Calculated properties

With BEEF-vdW, we obtain for trigonal CMo2 in P-3m1 a density of states within about 0.4 eV of the Fermi energy of 0.540 states/eV per atom.
With DFT-PBEsol, we obtain for Zr4Nb4SiGe3 in I4mm a density of states within about 0.4 eV of the Fermi energy of 0.530 states/eV per atom.
Calculations on orthorhombic Mo2TiWTe8 in Pmm2 (at 1 GPa) with DFT-HSE06 yield a density of states within about 0.4 eV of the Fermi energy of 0.289 states/eV per atom.
Calculations on trigonal Nb4S3Se5 in P3m1 with rev-vdW-DF2 yield a density of states within about 0.4 eV of the Fermi energy of 0.739 states/eV per atom.
Calculations on hexagonal VTa5N6 in P-6 with DFT-PBEsol (remark: doubtful) yield a density of states within about 0.4 eV of the Fermi energy of 0.160 states/eV per atom.
Calculations on cubic In4Pd3Ni in Im-3m with DFT-PBEsol yield a density of states within about 0.4 eV of the Fermi energy of 0.389 states/eV per atom, an ω_max(Γ) of the simulation cell of 190.0 cm^-1 and a ΔH_mix relative to PdIn (Pm-3m) and NiIn (Pm-3m) of 19.07 meV/atom.
Calculations on tetragonal V4TiZr3Ge4 in I4mm with SOGGA yield a density of states within about 0.4 eV of the Fermi energy of 0.521 states/eV per atom.
With DFT-HSE06, we obtain for monoclinic NbCa3O4 in P2/c (on the lattice of Ca3VO4) a density of states within about 0.4 eV of the Fermi energy of 0.118 states/eV per atom.
With r2SCAN+rVV10, we obtain for trigonal Sn4S3SeTe4 in P3m1 a density of states within about 0.4 eV of the Fermi energy of 0.251 states/eV per atom, a G_VRH of 14.94 GPa, a VRH-averaged elastic modulus E of 38.62 GPa, a C11 of 81.48 GPa, a C12 of 38.99 GPa and a C13 of 14.20 GPa.
With DFT-r2SCAN, we obtain for Sc4Ru3Ir in Im-3m a density of states within about 0.4 eV of the Fermi energy of 0.682 states/eV per atom, a G_VRH of 68.38 GPa, a VRH-averaged elastic modulus E of 179.5 GPa, an ω_max(Γ) of the simulation cell of 277.9 cm^-1, a ΔH_mix relative to ScIr (Pm-3m) and ScRu (Pm-3m) of -27.65 meV/atom and a Hill-averaged Poisson ratio of 0.312.
Calculations on HfSn3S6Te2 in P3m1 with rVV10 yield a density of states within about 0.4 eV of the Fermi energy of 0.244 states/eV per atom, a G_VRH of 16.43 GPa, a VRH-averaged elastic modulus E of 42.57 GPa, a C11 of 89.19 GPa, a C12 of 36.12 GPa and a C13 of 16.02 GPa.
With DFT-HSE06, we obtain for AuCuZn2 in Pmmn a density of states within about 0.4 eV of the Fermi energy of 0.211 states/eV per atom.
Calculations on orthorhombic Bi2Sn2Ca3Ba in Fmmm with DFT-r2SCAN yield a density of states within about 0.4 eV of the Fermi energy of 0.434 states/eV per atom and an ω_max(Γ) of the simulation cell of 166.8 cm^-1.
Calculations on Mn3CuN in P-4m2 with PBEsol+SOC yield a density of states within about 0.4 eV of the Fermi energy of 0.849 states/eV per atom, a maximum spin magnetic moment on a single atom of 2.459 Bohr magnetons and a maximum on-site orbital magnetic moment (absolute value) of 0.018 Bohr magnetons. Measurements on Mn3CuN (tetragonal, P4/mmm) find an ordered moment of 2.85 μB (for Mn, Mn I and II sites, approximate).
With DFT-PBEsol, we obtain for Ta2V in P4/nmm a density of states within about 0.4 eV of the Fermi energy of 1.392 states/eV per atom.
Calculations on NbAu2Ga in Cmmm with DFT-PBEsol yield a density of states within about 0.4 eV of the Fermi energy of 0.532 states/eV per atom.